Formula & Symmetry & Method & Calculated bandgap in the monolayer limit [eV] & Calculated Eg,dir (monolayer) [eV] \\
\hline
SrH4P2O6 & P-1, #2 & r2SCAN+rVV10 & 6.22 & 6.23 \\